Simulation summary

formula  case  method  remark  result
the reaction CH3NC(CH3)NCHO* → CH3NC(CH3)NCO* + H* on Cu(111)  -  harmonic transition-state theory on optB88-vdW//rev-vdW-DF2  the same calculation in rev-vdW-DF2 missed its lab check on barriers  log10 of the rate constant of the forward reaction in s⁻¹ at 200 °C 1.1; log10 of the rate constant of the forward reaction in s⁻¹ at 300 °C 3.3; log10 of the rate constant of the forward reaction in s⁻¹ at 400 °C 4.9; log₁₀(k_−1/s⁻¹), reverse step, per site with θ = 1 for each reacting adsorbate, T = 300 °C 8.6
CH2CNCH* + O* → CH2CNC* + OH* step on the (111) surface of Ir  -  harmonic transition-state theory on rev-vdW-DF2  this method missed its lab check on barriers  log10 k_fwd (s⁻¹ per site, unit coverages) at 200 °C -0.9; log10 k_fwd (s⁻¹ per site, unit coverages) at 300 °C 1.6; log10 k_fwd (s⁻¹ per site, unit coverages) at 400 °C 3.3; log₁₀(k_−1/s⁻¹), reverse step, per site with θ = 1 for each reacting adsorbate, T = 300 °C 5.0
dissociation of adsorbed Mo(PF)F2 into adsorbed Mo(PF)F and F on Mo(110)  -  harmonic transition-state theory on optB88-vdW//rev-vdW-DF2  the same calculation in rev-vdW-DF2 missed its lab check on barriers  log10 of the rate constant of the forward reaction in s⁻¹ at 200 °C 10.2; log10 of the rate constant of the forward reaction in s⁻¹ at 300 °C 10.5; log10 of the rate constant of the forward reaction in s⁻¹ at 400 °C 10.7; log₁₀(k_−1/s⁻¹), reverse step, per site with θ = 1 for each reacting adsorbate, T = 300 °C 8.3
the reaction CH3C(CH2)(CH3)NH2* → CH3C(CH2)CH3* + NH2* on N/Ti-terminated TiN(100)  -  harmonic transition-state theory on optB88-vdW//rev-vdW-DF2  the same calculation in rev-vdW-DF2 missed its lab check on barriers  log10 of the rate constant of the forward reaction in s⁻¹ at 200 °C 6.1; log10 of the rate constant of the forward reaction in s⁻¹ at 300 °C 7.6; log10 of the rate constant of the forward reaction in s⁻¹ at 400 °C 8.6; log₁₀(k_−1/s⁻¹), reverse step, per site with θ = 1 for each reacting adsorbate, T = 300 °C 4.8
reaction Co(Me-amd)* → Co(CH3NC(CH2)NCH3)* + H* on Si-terminated CoSi2(111)  Me-amd: N,N'-dimethylacetamidinate  harmonic transition-state theory on RPBE//rev-vdW-DF2  -  log10 of the rate constant of the forward reaction in s⁻¹ at 200 °C -10.4; log10 of the rate constant of the forward reaction in s⁻¹ at 300 °C -6.6; log10 of the rate constant of the forward reaction in s⁻¹ at 400 °C -3.9; log₁₀(k_−1/s⁻¹), reverse step, per site with θ = 1 for each reacting adsorbate, T = 300 °C 6.3
SiH* dissociation into H* and Si* on CO-covered Rh(111) (CO coverage 7.9 nm⁻²)  slab cell with a surface area of 1.01 nm²  harmonic transition-state theory on rev-vdW-DF2  this method missed its lab check on clean surfaces' barriers; the barrier may be too high, as the path starts above the reactants' lowest state  log10 of the rate constant of the forward reaction in s⁻¹ at 200 °C 8.8; log10 of the rate constant of the forward reaction in s⁻¹ at 300 °C 9.6; log10 of the rate constant of the forward reaction in s⁻¹ at 400 °C 10.2; log₁₀(k_−1/s⁻¹), reverse step, per site with θ = 1 for each reacting adsorbate, T = 300 °C 10.4
the reaction cyclo[CH2CH2CHCHCH]* → CpH* + H* on Ru(0001)  -  harmonic transition-state theory on r²SCAN+rVV10//rev-vdW-DF2  the same calculation in rev-vdW-DF2 missed its lab check on barriers  log10 of the rate constant of the forward reaction in s⁻¹ at 200 °C 10.8; log10 of the rate constant of the forward reaction in s⁻¹ at 300 °C 11.2; log10 of the rate constant of the forward reaction in s⁻¹ at 400 °C 11.6; log₁₀(k_−1/s⁻¹), reverse step, per site with θ = 1 for each reacting adsorbate, T = 300 °C 5.4
elementary step SiC* → C* + Si* on RhAl(110) (Al/Rh-terminated)  -  harmonic transition-state theory on rev-vdW-DF2  this method missed its lab check on barriers; the saddle has no imaginary mode on a rigid slab  log10 of the rate constant of the forward reaction in s⁻¹ at 200 °C 4.8; log10 of the rate constant of the forward reaction in s⁻¹ at 300 °C 6.2; log10 of the rate constant of the forward reaction in s⁻¹ at 400 °C 7.2; log₁₀(k_−1/s⁻¹), reverse step, per site with θ = 1 for each reacting adsorbate, T = 300 °C 9.1
C2H4(a) → CH2CH(a) + H(a) on CoSi(100)-Co/Si  -  harmonic transition-state theory on RPBE//rev-vdW-DF2  -  log10 of the rate constant of the forward reaction in s⁻¹ at 200 °C 0.4; log10 of the rate constant of the forward reaction in s⁻¹ at 300 °C 2.4; log10 of the rate constant of the forward reaction in s⁻¹ at 400 °C 3.8; log₁₀(k_−1/s⁻¹), reverse step, per site with θ = 1 for each reacting adsorbate, T = 300 °C 4.7; common logarithm of the reaction probability per molecule striking the surface from the gas at 300 °C -8.4
the reaction CCHCH(O)CH2CC* → CCCH2CH(O)CC* + H* on W(110)  -  harmonic transition-state theory on rev-vdW-DF2  this method missed its lab check on barriers  log10 of the rate constant of the forward reaction in s⁻¹ at 200 °C 5.5; log10 of the rate constant of the forward reaction in s⁻¹ at 300 °C 6.9; log10 of the rate constant of the forward reaction in s⁻¹ at 400 °C 7.9; log₁₀(k_−1/s⁻¹), reverse step, per site with θ = 1 for each reacting adsorbate, T = 300 °C 4.2
SiH3CH3* → CH3* + SiH3* step on the Ni-terminated (100) facet of δ-Ni2Si, indexed with b < a < c  -  harmonic transition-state theory on optB88-vdW//rev-vdW-DF2  the same calculation in rev-vdW-DF2 missed its lab check on barriers; it probably has a faster way to split; an earlier saddle may be higher  log10 of the rate constant of the forward reaction in s⁻¹ at 200 °C 2.5; log10 of the rate constant of the forward reaction in s⁻¹ at 300 °C 4.3; log10 of the rate constant of the forward reaction in s⁻¹ at 400 °C 5.5; log₁₀(k_−1/s⁻¹), reverse step, per site with θ = 1 for each reacting adsorbate, T = 300 °C 5.9; common logarithm of the reaction probability per molecule striking the surface from the gas at 300 °C 0.0
dissociation of adsorbed P2 into 2 P adatoms on the Si-terminated TaSi2(10-12) surface  -  harmonic transition-state theory on RPBE//rev-vdW-DF2  the surface itself rearranges  log10 of the rate constant of the forward reaction in s⁻¹ at 200 °C 7.2; log10 of the rate constant of the forward reaction in s⁻¹ at 300 °C 8.2; log10 of the rate constant of the forward reaction in s⁻¹ at 400 °C 8.9
the reaction CH3CHCH3* → CH3CCH3* + H* on Si-terminated tetragonal WSi2(112)  -  harmonic transition-state theory on optB88-vdW//rev-vdW-DF2  the same calculation in rev-vdW-DF2 missed its lab check on barriers; the barrier may be too low, as DFT didn't follow the whole path  log10 of the rate constant of the forward reaction in s⁻¹ at 200 °C -3.9; log10 of the rate constant of the forward reaction in s⁻¹ at 300 °C -1.0; log10 of the rate constant of the forward reaction in s⁻¹ at 400 °C 0.9; log₁₀(k_−1/s⁻¹), reverse step, per site with θ = 1 for each reacting adsorbate, T = 300 °C 3.8
reaction Al(N(CH3)2)2(Cp)* → Al(N(CH3)2)(Cp)* + N(CH3)2* on Al-terminated RuAl(100)  -  harmonic transition-state theory on optB88-vdW//rev-vdW-DF2  the same calculation in rev-vdW-DF2 missed its lab check on barriers  log10 of the rate constant of the forward reaction in s⁻¹ at 200 °C 5.2; log10 of the rate constant of the forward reaction in s⁻¹ at 300 °C 6.6; log10 of the rate constant of the forward reaction in s⁻¹ at 400 °C 7.7; log₁₀(k_−1/s⁻¹), reverse step, per site with θ = 1 for each reacting adsorbate, T = 300 °C 10.1; common logarithm of the reaction probability per molecule striking the surface from the gas at 300 °C 0.0
reaction N(CH3)2* + N2H4* → HN(CH3)2* + NH2NH* on the Hf/N-terminated HfN(100) surface  -  harmonic transition-state theory on rev-vdW-DF2  this method missed its lab check on barriers; the program warned about an electronic state; a lower minimum lies just before the saddle  log10 k_fwd (s⁻¹ per site, unit coverages) at 200 °C 13.0; log10 k_fwd (s⁻¹ per site, unit coverages) at 300 °C 13.1; log10 k_fwd (s⁻¹ per site, unit coverages) at 400 °C 13.1
Al(N(CH3)2)3Cl* → Al(N(CH3)2)2Cl* + N(CH3)2* on the Al/Ni-terminated NiAl(110) surface  -  harmonic transition-state theory on optB88-vdW//rev-vdW-DF2  the same calculation in rev-vdW-DF2 missed its lab check on barriers  log10 of the rate constant of the forward reaction in s⁻¹ at 200 °C 10.8; log10 of the rate constant of the forward reaction in s⁻¹ at 300 °C 11.1; log10 of the rate constant of the forward reaction in s⁻¹ at 400 °C 11.4; log₁₀(k_−1/s⁻¹), reverse step, per site with θ = 1 for each reacting adsorbate, T = 300 °C 5.7
formation of 2 nitrogen adatoms from adsorbed N2 on silicon-terminated PtSi(011) in the b < a < c cell setting  -  harmonic transition-state theory on rev-vdW-DF2  this method missed its lab check on barriers; a structure isn't fully relaxed; the surface itself rearranges; a much lower path may exist  log10 of the rate constant of the forward reaction in s⁻¹ at 200 °C -24.1; log10 of the rate constant of the forward reaction in s⁻¹ at 300 °C -18.3; log10 of the rate constant of the forward reaction in s⁻¹ at 400 °C -14.2; common logarithm of the reaction probability per molecule striking the surface from the gas at 300 °C -30.6
the reaction C2H2* → CHC* + H* on Si-terminated IrSi(011) (axes b < a < c)  -  harmonic transition-state theory on RPBE//rev-vdW-DF2  -  log10 of the rate constant of the forward reaction in s⁻¹ at 200 °C 1.9; log10 of the rate constant of the forward reaction in s⁻¹ at 300 °C 4.0; log10 of the rate constant of the forward reaction in s⁻¹ at 400 °C 5.4; log₁₀(k_−1/s⁻¹), reverse step, per site with θ = 1 for each reacting adsorbate, T = 300 °C 8.3; common logarithm of the reaction probability per molecule striking the surface from the gas at 300 °C -0.4
dissociation of Al(Me-amd)Cl* into AlCl* and Me-amd* on Al/Sc-terminated Al3Sc(111)  Me-amd: N,N'-dimethylacetamidinate  harmonic transition-state theory on r²SCAN+rVV10//rev-vdW-DF2  the same calculation in rev-vdW-DF2 missed its lab check on barriers  log10 of the rate constant of the forward reaction in s⁻¹ at 200 °C 6.8; log10 of the rate constant of the forward reaction in s⁻¹ at 300 °C 7.5; log10 of the rate constant of the forward reaction in s⁻¹ at 400 °C 8.0; log₁₀(k_−1/s⁻¹), reverse step, per site with θ = 1 for each reacting adsorbate, T = 300 °C 10.1
SiH2I2* → SiH2I* + I* step on the Si-terminated RhSi(011) slab (MnP prototype, axes b < a < c)  -  harmonic transition-state theory on r²SCAN+rVV10//rev-vdW-DF2  the same calculation in rev-vdW-DF2 missed its lab check on barriers; it probably has a faster way to split  log10 of the rate constant of the forward reaction in s⁻¹ at 200 °C 6.8; log10 of the rate constant of the forward reaction in s⁻¹ at 300 °C 7.9; log10 of the rate constant of the forward reaction in s⁻¹ at 400 °C 8.6; log₁₀(k_−1/s⁻¹), reverse step, per site with θ = 1 for each reacting adsorbate, T = 300 °C -6.9; common logarithm of the reaction probability per molecule striking the surface from the gas at 300 °C -1.9
the reaction Ta(NH3)* → Ta* + NH3* on N-terminated ε-TaN(10-11)  -  harmonic transition-state theory on r²SCAN+rVV10//rev-vdW-DF2  the same calculation in rev-vdW-DF2 missed its lab check on barriers  log10 of the rate constant of the forward reaction in s⁻¹ at 200 °C -0.8; log10 of the rate constant of the forward reaction in s⁻¹ at 300 °C 1.4; log10 of the rate constant of the forward reaction in s⁻¹ at 400 °C 3.0; log₁₀(k_−1/s⁻¹), reverse step, per site with θ = 1 for each reacting adsorbate, T = 300 °C 2.0
surface decomposition of Al(CH3)2I* to Al(CH3)2* + I* on the Al termination of Al3Ti(110)  -  harmonic transition-state theory on r²SCAN+rVV10//rev-vdW-DF2  the same calculation in rev-vdW-DF2 missed its lab check on barriers; an adsorbate has partly split; no saddle, as the path falls straight to the products; further bonds break past the saddle  log10 of the rate constant of the forward reaction in s⁻¹ at 200 °C 13.0; log10 of the rate constant of the forward reaction in s⁻¹ at 300 °C 12.9; log10 of the rate constant of the forward reaction in s⁻¹ at 400 °C 12.8
the reaction SiBrI2* → SiBrI* + I* on Si/Ti-terminated C54-TiSi2(131) (axes a < b < c)  -  harmonic transition-state theory on RPBE//rev-vdW-DF2  -  log10 of the rate constant of the forward reaction in s⁻¹ at 200 °C 12.0; log10 of the rate constant of the forward reaction in s⁻¹ at 300 °C 12.1; log10 of the rate constant of the forward reaction in s⁻¹ at 400 °C 12.2
surface decomposition of SiI4* to SiI3* + I* on the Si termination of tetragonal-phase MoSi2(112)  -  harmonic transition-state theory on rev-vdW-DF2  this method missed its lab check on barriers; an adsorbate has partly split; the saddle is mainly another motion than the bond's breaking  log10 of the rate constant of the forward reaction in s⁻¹ at 200 °C 5.2; log10 of the rate constant of the forward reaction in s⁻¹ at 300 °C 6.4; log10 of the rate constant of the forward reaction in s⁻¹ at 400 °C 7.3